First-principles data

[DFT-r2SCAN] AsClCu2O4 (P21/m, no. 11), at a temperature of 600 K: percentage ratio of third-order to harmonic forces under classical thermal sampling = 25, percentage share of four-phonon interactions in the scattering of heat-conducting phonons = 23, percentage of lattice thermal conductivity from wave-like tunnelling = 30